Simulation summary

crystal	system	theory	remark	adsorption energy for molecular (undissociated) adsorption, negative if favourable [eV]
(101)-oriented α-cristobalite SiO<sub>2</sub> with single ≡Si–OH groups at a surface concentration of 4.9 nm⁻²	RuO4 adsorbed, lateral cell area: 1.63 nm²	ωB97M-V//r²SCAN+rVV10	not checked against measurements	-0.42
W (110), bare	tetrakis(tert-butoxo)hafnium adsorbed on a full inhibitor layer of bis(dimethylamino)dimethylsilane (bound by SiMe2(NMe2)2 → SiC4H12N* + C2H6N*; 1.3 per nm²), less one molecule per cell,, lateral cell area: 1.48 nm²	r²SCAN+rVV10	not checked against measurements; crowded by its periodic images	-1.16
bare Ru(0001)	HfCl4 adsorbed on a full inhibitor layer of ethanol (bound by EtOH → C2H5O* + ½ H2; 5.7 per nm²), less one molecule per cell,, 1.57 nm² cell	r²SCAN+rVV10	not checked against measurements; the inhibitors move aside, over an unknown barrier	-2.72